Task: estimate the HSE03 result for RuFeCoGa (P4/nmm).
Answer: calculated bandgap energy 0.00 eV

Q: What does r2SCAN meta-GGA give for CdHgSTe (P3m1, #156) (+1.5% biaxial strain in the (11-20) plane, other dimensions held)?
A: The mean nearest-neighbor separation is 2.664 Å, the minimum distance from Hg to its nearest neighbors is 2.597 Å and the maximum first-shell bond length around mercury is 2.812 Å.

Task: estimate the SOGGA result for Li$_{2}$InGaSe$_{4}$ (I-42m, #121).
Answer: bulk modulus B$_{0}$ 19 GPa

Task: estimate the GGA-PBEsol result for MgCd$_{2}$WN$_{4}$ (I-42m, #121).
Answer: calculated bandgap energy 1.35 eV

Q: What does r2SCAN meta-GGA give for Cu2ZnGeTe4 (I-4) (at 3 GPa)?
A: The lattice constant a is 5.925 Å, the lattice constant c is 11.79 Å, the ρ$_{calc}$ is 6.221 g/cm³, the mean nearest-neighbor separation is 2.537 Å, the minimum distance from Cu to its nearest neighbors is 2.512 Å and the maximum first-shell bond length around copper is 2.535 Å.
Measurements on Cu2ZnGeTe4 (stannite, I-42m) at ambient pressure find a density of 6.067 g/cm³ (300 K, X-ray).

Q: What does HSE06 hybrid DFT give for PbHfSe$_{3}$ (Amm2, #38)?
A: The calculated E$_{g}$^dir is 1.740 eV.

Task: estimate the MACE-MPA-0 (machine-learned potential) result for Pt3FeNi4 (Pmm2).
Answer: lowest optical phonon frequency at Γ (imaginary shown as negative) 49.61 1/cm

Task: estimate the r2SCAN meta-GGA result for Cr5Ga2C3 (R-3m) (at 8 GPa).
Answer: volume change -3.377 %

Task: estimate the GGA-PBEsol result for NaCl-type PuSb (+2.25% biaxial strain in the (001) plane).
Answer: ρ$_{calc}$ 10.08 g/cm³, mean nearest-neighbor separation 3.064 Å, minimum distance from Sb to its nearest neighbors 3.064 Å, maximum first-shell bond length around antimony 3.136 Å and lattice strain perpendicular to the (001) planes -0.117 %
In experiments on unstrained PuSb (fcc, Fm-3m), the density is 9.86 g/cm³.

Q: What does GGA-PBEsol give for Au5Al3 (Cmmm)?
A: The DOS within ~0.2 eV of E$_{F}$ is 0.248 states/eV per atom.

Q: What does r2SCAN meta-GGA give for Ru$_{4}$Ag$_{2}$CuNi$_{5}$ (Cm, #8) (Cm order with 22% unlike pairs)?
A: The calculated bandgap energy is 0.00 eV.

Q: What does r2SCAN meta-GGA give for NaSnCl$_{3}$ (Pm, #6) (on the lattice of CuSnCl3)?
A: The calculated bandgap energy is 3.33 eV.